According to r2SCAN meta-GGA, SrNiSi₃ in #107 has a magnetic moment of 0.00 μB/atom.
According to HSEsol, ordered Mg₀.₂₅Cd₀.₇₅Te in #38 has a magnetic moment of 0.00 μB/atom.
At the r²SCAN+D4 level, Zr₂CI₂ in #156 shows a magnetic moment of 0.00 μB/atom.
At the r2SCAN meta-GGA level, CsNa₂As₄ in #123 shows a magnetic moment of 0.00 μB/atom.
According to r2SCAN meta-GGA, LaSi₃N₅ in #19 has a magnetic moment of 0.00 μB/atom.
According to r²SCAN+rVV10, LaY₅Te₄ in #166 (remark: the magnetic order is undecided) has a magnetic moment of 0.00 μB/atom.
At the r²SCAN+rVV10 level, Re₂AlB₂ in #65 shows a magnetic moment of 0.00 μB/atom.
At the r2SCAN meta-GGA level, InGaTe2 in R3m shows a magnetic moment of 0.00 μB/atom.
At the HSEsol level, InAsTe₂ in #166 shows a magnetic moment of 0.00 μB/atom.
According to r2SCAN meta-GGA, GdYO₂Te in #107 has a magnetic moment of 0.00 μB/atom.
According to r2SCAN meta-GGA, Zr₆Al₂N in #225 (remark: the magnetic order is undecided) has a magnetic moment of 0.10 μB/atom.
At the r2SCAN meta-GGA level, ordered RuSe₀.₅S₁.₅ in #4 shows a magnetic moment of 0.00 μB/atom.
At the HSE06 hybrid DFT level, SrMg₂P₂ in #164 shows a magnetic moment of 0.00 μB/atom.
At the r2SCAN meta-GGA level, TiTaB₂ in #26 shows a magnetic moment of 0.00 μB/atom.
At the r²SCAN+U level, KNi₂CoO₆ in #15 shows a magnetic moment of 0.00 μB/atom.
At the r²SCAN+rVV10 level, TlH₂PO₄ (thallium dihydrogen phosphate) in #2 shows a magnetic moment of 0.00 μB/atom.